Relaxed structures from a DFT study of an ordered monolayer of the alkyne C10H18 (R-C≡CH → RCC* + ½ H2, R = octyl) on bare Ir(111)

They can include metastable forms, forms that only their symmetry keeps from distorting, and reference structures, such as a clean host or a free molecule. Many lattices were held, and may come from another functional. Learned potentials proposed many of the starting structures, and made any amorphous part.

A slab (10 C, 17 H and 12 Ir atoms), relaxed in rev-vdW-DF2 with the first 6 atoms held:
39
Lattice="-4.0664 -2.3477 0 0 -4.6954 0 0 0 36" pbc="T T F"
Ir -2.711 -3.13 1
Ir 0 -3.13 1
Ir -1.355 -0.783 1
Ir -1.355 -3.913 3.213
Ir -2.711 -1.565 3.213
Ir 0 -1.565 3.213
Ir -4.063 -2.358 5.384
Ir -2.715 -4.704 5.457
Ir -1.347 -2.36 5.454
Ir -4.064 -5.437 7.722
Ir -2.691 -3.138 7.673
Ir -1.367 -0.789 7.676
C -4.063 -2.474 9.048
C -4.034 -5.968 9.669
C -3.987 -5.3 10.975
H -3.101 -4.63 10.98
H -0.786 -2.259 11.033
H -3.092 -2.227 12.098
C -3.964 -6.245 12.181
H -0.794 -4.546 12.154
C -3.911 -5.481 13.502
H -3.016 -4.826 13.51
H -0.716 -2.45 13.565
C -3.885 -6.383 14.735
H -0.707 -4.699 14.727
H -3.006 -2.361 14.681
C -3.848 -5.6 16.046
H -2.968 -4.926 16.045
H -0.667 -2.587 16.099
H -2.915 -2.448 17.245
C -3.805 -6.484 17.291
H -0.615 -4.815 17.294
C -3.777 -5.686 18.594
H -2.899 -5.012 18.586
H -0.596 -2.675 18.631
C -3.739 -6.566 19.842
H -2.85 -2.523 19.842
H -0.56 -4.872 19.893
H -3.714 -5.964 20.762

A slab (10 C, 17 H and 12 Ir atoms), relaxed in rev-vdW-DF2 with the first 6 atoms held:
39
Lattice="-4.0664 -2.3477 0 0 -4.6954 0 0 0 36" pbc="T T F"
Ir -2.711 -3.13 1
Ir 0 -3.13 1
Ir -1.355 -0.783 1
Ir -1.355 -3.913 3.213
Ir -2.711 -1.565 3.213
Ir 0 -1.565 3.213
Ir -0.004 -4.692 5.386
Ir -2.715 -4.685 5.454
Ir -1.366 -2.348 5.456
Ir -4.062 -5.46 7.675
Ir -2.67 -3.152 7.726
Ir -1.366 -0.794 7.674
C -0.107 -4.641 9.048
C -3.117 -2.865 9.672
H -2.265 -4.226 11.016
C -2.502 -3.143 10.975
H -1.508 -2.646 10.986
H -3.524 -6.324 12.142
H -0.257 -0.86 12.149
C -3.332 -2.718 12.192
H -2.437 -4.159 13.536
C -2.633 -3.068 13.505
H -1.636 -2.584 13.527
H -3.594 -6.258 14.728
C -3.418 -2.657 14.75
H -0.357 -0.776 14.726
H -2.554 -4.129 16.08
C -2.714 -3.033 16.053
H -1.701 -2.582 16.063
H -3.616 -6.195 17.287
C -3.471 -2.598 17.308
H -0.423 -0.688 17.298
H -2.62 -4.087 18.623
C -2.762 -2.99 18.605
H -1.743 -2.557 18.604
H -3.64 -6.144 19.876
C -3.511 -2.544 19.86
H -0.45 -0.647 19.905
H -2.973 -2.831 20.776

A slab (10 C, 17 H and 12 Ir atoms), relaxed in rev-vdW-DF2 with the first 6 atoms held:
39
Lattice="-4.0664 -2.3477 0 0 -4.6954 0 0 0 36" pbc="T T F"
Ir -2.711 -3.13 1
Ir 0 -3.13 1
Ir -1.355 -0.783 1
Ir -1.355 -3.913 3.213
Ir -2.711 -1.565 3.213
Ir 0 -1.565 3.213
Ir -2.707 -4.684 5.448
Ir -1.349 -2.342 5.385
Ir -4.053 -2.345 5.462
Ir -4.063 -5.477 7.67
Ir -1.357 -5.446 7.671
Ir -2.754 -3.141 7.742
C -1.212 -2.302 9.049
C -2.368 -2.667 9.66
H -4.033 -3.074 10.902
C -3.073 -2.529 10.945
H -3.34 -6.149 11.049
H -2.047 -4.06 12.096
H -1.251 -2.479 12.123
C -2.241 -2.971 12.16
H -3.1 -6.232 13.525
H -3.952 -3.084 13.484
C -2.939 -2.632 13.476
H -2.028 -4.183 14.687
C -2.172 -3.084 14.718
H -1.154 -2.646 14.702
H -3.02 -6.293 16.04
H -3.891 -3.134 16.033
C -2.872 -2.696 16.02
H -1.973 -4.223 17.268
C -2.12 -3.124 17.279
H -1.102 -2.685 17.268
H -2.976 -6.315 18.571
H -3.851 -3.151 18.573
C -2.833 -2.717 18.569
C -2.087 -3.141 19.834
H -1.971 -4.237 19.879
H -1.076 -2.701 19.865
H -2.619 -2.822 20.743

A slab (20 C, 34 H and 28 Ir atoms), relaxed in rev-vdW-DF2 with the first 14 atoms held:
82
Lattice="-9.4882 -2.3477 0 0 -4.6954 0 0 0 36" pbc="T T F"
Ir -6.777 -5.478 1
Ir -4.066 -5.478 1
Ir -8.133 -3.13 1
Ir -5.422 -3.13 1
Ir -2.711 -3.13 1
Ir 0 -3.13 1
Ir -1.355 -0.783 1
Ir -8.133 -6.261 3.213
Ir -6.777 -3.913 3.213
Ir -4.066 -3.913 3.213
Ir -1.355 -3.913 3.213
Ir -5.422 -1.565 3.213
Ir -2.711 -1.565 3.213
Ir 0 -1.565 3.213
Ir -8.133 -4.676 5.429
Ir -5.407 -4.692 5.411
Ir -0.002 -4.689 5.394
Ir -6.772 -2.326 5.409
Ir -4.06 -2.332 5.406
Ir -2.712 -4.705 5.462
Ir -1.354 -2.345 5.455
Ir -6.738 -5.44 7.579
Ir -2.673 -3.163 7.649
Ir -5.458 -3.144 7.631
Ir -9.436 -5.492 7.706
Ir -8.068 -3.134 7.731
Ir -1.362 -0.836 7.685
Ir -4.066 -5.449 8.131
C -4.167 -2.598 9.058
C -0.201 -0.21 9.097
C -8.597 -6.518 9.421
C -3.578 -3.822 9.489
H -7.119 -5.248 10.242
C -7.869 -5.979 10.602
H -2.332 -5.069 10.656
C -2.986 -4.197 10.812
H -6.51 -2.95 10.841
H -1.469 -2.646 10.871
H -8.595 -5.4 11.206
H -3.818 -4.551 11.455
C -7.155 -2.318 11.48
C -2.202 -3.111 11.559
H -2.882 -2.305 11.893
H -5.554 -5.68 11.998
H -7.895 -2.988 11.96
H -0.81 -4.538 12.373
C -6.311 -1.593 12.53
C -1.491 -3.75 12.753
H -4.989 -3.244 13.018
H -6.949 -5.565 13.076
H -9.446 -4.588 13.055
H -2.24 -4.284 13.373
C -5.608 -2.492 13.545
C -0.702 -2.803 13.654
H -3.946 -1.164 13.932
H -6.363 -3.065 14.119
H -1.379 -2.041 14.086
H -8.825 -6.687 14.323
C -4.734 -1.688 14.51
C -9.476 -5.912 14.774
H -5.346 -5.584 14.972
H -7.883 -4.489 15.125
H -3.468 -3.323 15.16
H -0.742 -4.119 15.366
C -4.081 -2.52 15.613
C -8.643 -5.042 15.712
H -2.427 -1.178 15.983
H -9.287 -4.269 16.177
H -4.87 -3.034 16.196
H -7.326 -1.943 16.334
C -3.217 -1.692 16.565
C -7.947 -5.853 16.807
H -3.835 -5.585 17.009
H -6.285 -4.489 17.169
H -1.94 -3.321 17.259
H -8.712 -6.389 17.399
C -7.081 -5.002 17.735
C -2.579 -2.524 17.676
H -7.68 -4.227 18.24
H -3.349 -3.009 18.298
H -1.954 -1.905 18.34
H -6.597 -5.613 18.513

A slab (20 C, 34 H and 28 Ir atoms), relaxed in rev-vdW-DF2 with the first 14 atoms held:
82
Lattice="-9.4882 -2.3477 0 0 -4.6954 0 0 0 36" pbc="T T F"
Ir -6.777 -5.478 1
Ir -4.066 -5.478 1
Ir -8.133 -3.13 1
Ir -5.422 -3.13 1
Ir -2.711 -3.13 1
Ir 0 -3.13 1
Ir -1.355 -0.783 1
Ir -8.133 -6.261 3.213
Ir -6.777 -3.913 3.213
Ir -4.066 -3.913 3.213
Ir -1.355 -3.913 3.213
Ir -5.422 -1.565 3.213
Ir -2.711 -1.565 3.213
Ir 0 -1.565 3.213
Ir -8.134 -4.685 5.427
Ir -5.421 -4.689 5.408
Ir -0.001 -4.695 5.395
Ir -6.77 -2.345 5.433
Ir -4.058 -2.343 5.392
Ir -2.704 -4.703 5.472
Ir -1.349 -2.356 5.458
Ir -6.76 -5.426 7.572
Ir -9.444 -5.505 7.704
Ir -4.081 -5.477 7.688
Ir -2.679 -3.157 7.719
Ir -5.458 -3.149 7.685
Ir -1.374 -0.818 7.684
Ir -8.086 -3.134 7.756
C -4.201 -2.241 9.051
C -0.217 -0.231 9.122
C -8.616 -6.522 9.428
C -3.368 -3.145 9.627
H -7.108 -5.272 10.217
C -7.874 -5.975 10.598
H -2.532 -4.766 10.666
C -3.035 -3.812 10.894
H -6.571 -2.982 10.881
H -1.319 -2.497 11.106
H -8.581 -5.359 11.189
H -3.961 -4.039 11.456
C -7.183 -2.305 11.505
C -2.098 -2.937 11.757
H -5.507 -5.733 11.954
H -7.938 -2.93 12.02
H -2.67 -2.091 12.181
H -0.835 -4.558 12.413
C -6.301 -1.569 12.517
C -1.448 -3.757 12.871
H -6.898 -5.474 13.014
H -5.059 -3.245 13.117
H -9.314 -4.714 13.228
H -2.233 -4.274 13.458
C -5.653 -2.441 13.59
C -0.585 -2.922 13.814
H -3.981 -1.115 13.923
H -6.439 -2.952 14.181
H -1.212 -2.151 14.301
H -8.749 -2.185 14.39
C -4.759 -1.625 14.526
C -9.373 -6.109 14.882
H -5.357 -5.51 14.986
H -3.49 -3.258 15.165
H -7.736 -4.744 15.256
H -0.645 -4.319 15.465
C -4.084 -2.443 15.624
C -8.508 -5.288 15.837
H -2.42 -1.096 15.911
H -4.858 -2.942 16.241
H -9.128 -4.507 16.319
H -7.225 -2.228 16.428
C -3.181 -1.606 16.532
C -7.828 -6.134 16.914
H -3.778 -5.497 16.999
H -1.884 -3.238 17.179
H -6.155 -4.789 17.294
H -8.604 -6.664 17.499
C -2.493 -2.431 17.619
C -6.946 -5.315 17.854
H -1.829 -1.81 18.242
H -3.233 -2.902 18.287
H -7.536 -4.552 18.389
H -6.456 -5.95 18.609

A slab (20 C, 34 H and 28 Ir atoms), relaxed in rev-vdW-DF2 with the first 14 atoms held:
82
Lattice="-9.4882 -2.3477 0 0 -4.6954 0 0 0 36" pbc="T T F"
Ir -6.777 -5.478 1
Ir -4.066 -5.478 1
Ir -8.133 -3.13 1
Ir -5.422 -3.13 1
Ir -2.711 -3.13 1
Ir 0 -3.13 1
Ir -1.355 -0.783 1
Ir -8.133 -6.261 3.213
Ir -6.777 -3.913 3.213
Ir -4.066 -3.913 3.213
Ir -1.355 -3.913 3.213
Ir -5.422 -1.565 3.213
Ir -2.711 -1.565 3.213
Ir 0 -1.565 3.213
Ir -8.13 -4.691 5.393
Ir -5.413 -4.704 5.449
Ir -2.705 -4.693 5.389
Ir -1.349 -2.353 5.447
Ir -6.771 -2.345 5.41
Ir -4.061 -2.343 5.441
Ir -9.484 -7.04 5.458
Ir -5.426 -3.114 7.598
Ir -6.739 -5.513 7.68
Ir -8.122 -3.13 7.686
Ir -2.714 -3.139 7.672
Ir -0.02 -3.145 7.705
Ir -1.344 -0.8 7.67
Ir -4.135 -5.523 7.816
C -7.995 -4.581 9.049
C -2.576 -4.619 9.045
C -8.806 -5.51 9.611
C -3.574 -5.287 9.703
H -0.187 -0.097 10.605
C -9.048 -6.265 10.85
H -7.139 -2.578 10.87
H -4.843 -1.651 11.024
H -2.541 -2.683 11.122
C -3.932 -1.029 11.062
H -0.167 -3.275 11.522
C -7.775 -2.021 11.584
H -4.175 -4.823 11.667
C -2.78 -1.798 11.741
H -1.875 -1.163 11.739
H -7.198 -5.83 11.907
H -8.696 -3.782 12.414
C -8.13 -2.903 12.779
H -6.231 -3.933 12.917
H -1.817 -3.941 13.242
H -4.055 -2.811 13.168
C -3.122 -2.217 13.17
H -8.82 -2.358 13.452
C -6.925 -3.384 13.584
C -2.01 -3.028 13.839
H -1.068 -2.445 13.821
H -3.336 -1.315 13.779
H -6.36 -2.509 13.961
H -7.869 -5.162 14.372
C -7.326 -4.277 14.758
H -5.428 -5.296 14.988
H -3.276 -4.001 15.299
C -2.33 -3.426 15.28
H -1.039 -0.467 15.343
H -8.051 -3.733 15.395
C -6.151 -4.739 15.618
C -1.226 -4.249 15.943
H -0.278 -3.675 15.923
H -2.517 -2.513 15.878
H -5.605 -3.855 15.999
H -7.114 -1.808 16.414
C -6.576 -5.616 16.797
H -4.659 -1.928 17.077
H -2.481 -5.24 17.395
H -7.306 -5.06 17.415
C -1.545 -4.651 17.383
H -0.215 -1.683 17.47
C -5.401 -1.364 17.668
H -1.751 -3.742 17.979
C -0.424 -0.761 18.04
H -4.884 -5.189 18.106
H -8.977 -2.525 18.081
H -5.729 -2.011 18.497
H -0.681 -1.055 19.069

A slab (10 C, 17 H and 16 Ir atoms), relaxed in rev-vdW-DF2 with the first 8 atoms held:
43
Lattice="2.7109 4.6954 0 -2.7109 4.6954 0 0 0 36" pbc="T T F"
Ir 0 1.565 1
Ir -1.355 3.913 1
Ir 1.355 3.913 1
Ir 0 6.261 1
Ir 0 3.13 3.213
Ir -1.355 5.478 3.213
Ir 1.356 5.478 3.213
Ir 0 7.826 3.213
Ir -1.339 2.344 5.426
Ir 0.012 4.699 5.436
Ir -1.347 7.038 5.406
Ir 0.001 9.383 5.428
Ir -1.329 3.901 7.597
Ir -0.024 1.555 7.7
Ir 0.027 6.241 7.692
Ir 1.37 3.97 7.792
C -1.428 6.82 9.06
C 1.841 3.243 9.611
H -1.201 2.36 10.57
H -2.387 4.627 10.668
C -0.187 8.361 10.85
C 0.806 7.314 11.383
H 1.74 3.863 11.612
H 0.26 6.382 11.629
H 0.561 1.807 12.347
H -0.599 4.057 12.323
C -1.137 3.128 12.601
C -0.137 2.11 13.152
H -0.677 1.188 13.445
H -1.845 3.418 13.401
H 1.204 3.552 14.05
H -0.36 6 14.14
C 0.655 2.636 14.35
C -1.07 6.319 14.929
H -0.049 2.957 15.142
H -1.617 5.403 15.229
H 0.257 7.767 15.834
H 1.421 5.506 15.941
C -0.289 6.851 16.132
C 0.693 5.828 16.704
H -1.001 7.165 16.917
H 0.163 4.927 17.054
H 1.258 6.236 17.557

A slab (10 C, 17 H and 16 Ir atoms), relaxed in rev-vdW-DF2 with the first 8 atoms held:
43
Lattice="2.7109 4.6954 0 -2.7109 4.6954 0 0 0 36" pbc="T T F"
Ir 0 1.565 1
Ir -1.355 3.913 1
Ir 1.355 3.913 1
Ir 0 6.261 1
Ir 0 3.13 3.213
Ir -1.355 5.478 3.213
Ir 1.356 5.478 3.213
Ir 0 7.826 3.213
Ir -1.342 2.351 5.428
Ir -2.701 4.698 5.426
Ir 0.021 4.709 5.442
Ir -1.346 7.046 5.406
Ir -1.314 3.927 7.587
Ir -0.033 1.543 7.696
Ir 1.385 3.934 7.732
Ir 0.032 6.274 7.744
C 1.116 2.147 9.106
C -0.528 7.602 9.455
H -1.856 4.187 10.425
H 1.676 6.485 10.584
C 0.187 8.041 10.685
C 1.014 6.929 11.348
H 2.143 3.746 11.393
H 0.345 6.118 11.694
H -0.292 3.658 12.156
H 0.798 1.411 12.281
C -0.863 2.774 12.509
C 0.116 1.751 13.085
H -1.528 3.146 13.312
H -0.439 0.849 13.412
H 1.481 3.201 13.932
H -0.084 5.656 14.054
C 0.932 2.295 14.258
C -0.789 5.983 14.843
H 0.243 2.635 15.055
H -1.335 5.07 15.154
H 0.545 7.437 15.727
H 1.709 5.18 15.85
C -0.001 6.524 16.036
C 0.983 5.506 16.612
H -0.709 6.847 16.822
H 0.454 4.605 16.969
H 1.55 5.92 17.461

A slab (10 C, 17 H and 16 Ir atoms), relaxed in rev-vdW-DF2 with the first 8 atoms held:
43
Lattice="-5.4218 0 0 0 -4.6954 0 0 0 36" pbc="T T F"
Ir -2.711 -3.13 1
Ir 0 -3.13 1
Ir -4.066 -0.783 1
Ir -1.355 -0.783 1
Ir -4.066 -3.913 3.213
Ir -1.355 -3.913 3.213
Ir -2.711 -1.565 3.213
Ir 0 -1.565 3.213
Ir -1.35 -2.353 5.409
Ir -4.064 -2.35 5.44
Ir -5.416 -0.011 5.441
Ir -2.706 -0.002 5.398
Ir -5.417 -3.122 7.599
Ir -2.7 -3.136 7.668
Ir -1.32 -0.816 7.671
Ir -4.115 -0.825 7.775
C -2.558 -4.567 9.03
C -3.343 -0.809 9.636
H -1.481 -2.505 10.616
H -4.033 -2.464 10.751
C -3.403 -1.568 10.898
C -2.008 -1.96 11.42
H -1.42 -1.042 11.611
H -3.923 -0.937 11.651
H -0.197 -3.838 12.347
H -2.706 -3.712 12.471
C -2.078 -2.824 12.676
C -0.702 -3.279 13.161
H -0.068 -2.393 13.358
H -2.592 -2.272 13.487
H -4.3 -0.475 14.134
H -1.394 -0.341 14.219
C -0.766 -4.147 14.418
C -4.818 -4.594 14.927
H -4.186 -3.705 15.114
H -1.286 -3.587 15.221
H -2.97 -1.753 15.95
H -0.093 -1.637 16.008
C -4.89 -0.744 16.199
C -3.516 -1.173 16.713
H -2.896 -0.297 16.965
H -5.417 -0.171 16.985
H -3.596 -1.799 17.616
